1. amorphous silicon-antimony-selenium (25 at.% Si, 15 at.% Sb and 60 at.% Se): r²SCAN+rVV10 (remark: a learned potential made the glass; this method failed its lab check; its conductivities tend to be low) Allen-Feldman thermal conductivity at 300 K 0.136 W/(m K), thermal diffusivity at 300 K 0.114 mm²/s
2. amorphous Zr26La5.5Hf2.7O65.8: r²SCAN+rVV10 (remark: a learned potential made the glass; this method failed its lab check; its conductivities tend to be low) Allen-Feldman thermal conductivity at 300 K 0.934 W/(m K), thermal diffusivity at 300 K 0.382 mm²/s
3. amorphous indium-arsenic-selenium (18 at.% In, 22 at.% As and 60 at.% Se): r²SCAN+rVV10 (remark: a learned potential made the glass; this method failed its lab check; its conductivities tend to be low) Allen-Feldman thermal conductivity at 300 K 0.170 W/(m K), thermal diffusivity at 300 K 0.122 mm²/s
4. amorphous Sn23.4W5.3Mg4.3O67: r²SCAN+rVV10 (remark: a learned potential made the glass; this method failed its lab check; its conductivities tend to be low) Allen-Feldman thermal conductivity at 300 K 0.717 W/(m K), thermal diffusivity at 300 K 0.304 mm²/s
5. amorphous Zr14.3La13.9Hf10.5O42.9N18.4: r²SCAN+rVV10 (remark: a learned potential made the glass; this method failed its lab check; its conductivities tend to be low) Allen-Feldman thermal conductivity at 300 K 0.763 W/(m K), thermal diffusivity at 300 K 0.343 mm²/s
6. amorphous Si68H32 at 1.885 g/cm³: r²SCAN+rVV10 (remark: a learned potential made the glass; the alloy has partly unmixed; this method failed its lab check; its conductivities tend to be low) Allen-Feldman thermal conductivity at 300 K 0.474 W/(m K), thermal diffusivity at 300 K 0.294 mm²/s
7. amorphous SiN (2.854 g/cc): r²SCAN+rVV10 (remark: a learned potential made the glass; this method failed its lab check; its conductivities tend to be low) Allen-Feldman thermal conductivity at 300 K 1.26 W/(m K), thermal diffusivity at 300 K 0.625 mm²/s
8. amorphous Al29.6La14.6O34.6N21.2: r²SCAN+rVV10 (remark: a learned potential made the glass; this method failed its lab check; its conductivities tend to be low) Allen-Feldman thermal conductivity at 300 K 0.849 W/(m K), thermal diffusivity at 300 K 0.393 mm²/s